DFT results

InSe2, sheet by r²SCAN+D3(BJ)-ATM → calculated widest gap near the Fermi level 0.912 eV, calculated gap between filled and empty levels 0.912 eV
Na2ScAgF6 (R3), neutral sodium vacancy (site 2 of 2), supercell of 30 atoms by PBEsol → calculated widest gap near the Fermi level 3.334 eV, calculated gap between filled and empty levels 0.019 eV
Sn3Pt2S10 (P-3m1) by AK13 → calculated widest gap near the Fermi level 1.122 eV, calculated gap between filled and empty levels 1.122 eV
AlBNP (R3m), aluminum-site cadmium, substituted fraction x = 1/13 by rMGGAC → calculated widest gap near the Fermi level 1.298 eV, calculated gap between filled and empty levels 0.000 eV
BaMgB2O5 (C2), barium-site rubidium, substituted fraction x = 1/6 by PBEsol → calculated widest gap near the Fermi level 4.380 eV, calculated gap between filled and empty levels 0.000 eV
MgPbSe2 (C2/m), P substituting for Se (next to 3 Mg and 3 Pb), 1 in 16 by vdW-DF3-opt1 → calculated widest gap near the Fermi level 0.640 eV, calculated gap between filled and empty levels 0.000 eV
Y3ScO6 (R-3), oxygen-site sulfur (site 2 of 2), substituted fraction x = 1/24 by GW (G0W0@r²SCAN) → calculated widest gap near the Fermi level 5.845 eV, calculated gap between filled and empty levels 5.845 eV
La2NiPtO6 (P21/c), neutral O vacancy (site 3 of 3), 40-atom cell by HSE06 → calculated widest gap near the Fermi level 2.583 eV, calculated gap between filled and empty levels 2.583 eV, net spin moment of the cell 8 μB, largest spin moment on one atom 1.718 μB
ScGaAl2N4 (Cmmm), gallium-site germanium, substituted fraction x = 1/4 by HSE06 → calculated widest gap near the Fermi level 2.929 eV, calculated gap between filled and empty levels 0.000 eV
LiBa4Ta3O12 (Im-3m), neutral barium vacancy, supercell of 40 atoms by PBEsol → calculated widest gap near the Fermi level 3.089 eV, calculated gap between filled and empty levels 0.000 eV
Zn6STe5 (Pm), neutral tellurium vacancy (site 2 of 5), supercell of 24 atoms by PBEsol → calculated widest gap near the Fermi level 0.734 eV, calculated gap between filled and empty levels 0.734 eV
Sn2ZnO3 (Pmn2_1), neutral oxygen vacancy (next to 1 Sn and 2 Zn), supercell of 24 atoms by vdW-DF-C09 → calculated widest gap near the Fermi level 0.698 eV, calculated gap between filled and empty levels 0.698 eV
Fr2ScTlBr6 (Fm-3m), bromine-site iodine, substituted fraction x = 1/24 by HISS → calculated widest gap near the Fermi level 4.773 eV, calculated gap between filled and empty levels 4.773 eV
Cs2TiF4Cl2 (C2/m), chlorine-site bromine, substituted fraction x = 1/8 by evGW0@r²SCAN → calculated widest gap near the Fermi level 7.809 eV, calculated gap between filled and empty levels 7.809 eV
Pb8STe7 (P-1) by PBEsol → calculated widest gap near the Fermi level 0.522 eV, calculated gap between filled and empty levels 0.522 eV
Rb2LiRhH6 (P-3m1) by PBEsol → calculated widest gap near the Fermi level 3.195 eV, calculated gap between filled and empty levels 3.195 eV